With SevenNet-0 (machine-learned potential), we obtain for the (0001) surface of MnFe3 (P63/mmc) (7.8 Å film) a surface energy of 1.4 J/m².
With r2SCAN+SOC, we obtain for the (010) surface of YSbS3 (P21/m) (6.1 Å film) (remark: doubtful: it includes the strain energy of another functional's geometry) a surface energy of 0.6 J/m².
Calculations on a (010)-oriented surface of monoclinic Bi3AsS3 (P21/m) (4.1 Å film) with HSE06 yield a surface energy of 0.2 J/m².
With r2SCAN+D3(BJ)-ATM, we obtain for a (010)-oriented surface of orthorhombic BaCaCdAs2 (Cmc21) (8.8 Å film) a surface energy of 0.8 J/m².
Calculations on a (10-10)-oriented surface of hexagonal Sr6ZnBi2 (P-62m) (15.3 Å film) with BEEF-vdW (remark: doubtful: it includes the strain energy of another functional's geometry) yield a surface energy of 0.4 J/m².
With HSE06, we obtain for the (110) surface of MgSc2Co (P4/mmm) (4.4 Å film) (remark: doubtful: it includes the strain energy of another functional's geometry) a surface energy of 1.4 J/m².
Calculations on a (001)-oriented surface of orthorhombic ZrNiSi2 (Cmcm) (13.4 Å film) with HSE06 (remark: doubtful: it includes the strain energy of another functional's geometry) yield a surface energy of 1.6 J/m².
Calculations on a (11-20)-oriented surface of trigonal La3P2S (P-3m1) (10.5 Å film) with MACE-MPA-0 (machine-learned potential) yield a surface energy of 1.1 J/m².
With r2SCAN+rVV10, we obtain for a (110)-oriented surface of tetragonal Ti3Cu (P4/mmm) (6.1 Å film) a surface energy of 2.2 J/m².
With PET-OMAD-S (machine-learned potential), we obtain for the (010) surface of TaPd6Cu5 (Cmmm) (5.9 Å film) a surface energy of 1.7 J/m².
Calculations on a (001)-oriented surface of cubic VGe (P213) (7.2 Å film) with rMS-RPBEl (remark: doubtful: it includes the strain energy of another functional's geometry) yield a surface energy of 1.7 J/m².
Calculations on a (010)-oriented surface of orthorhombic SrPtZn (Pnma) (8.9 Å film) with AM05 yield a surface energy of 1.1 J/m².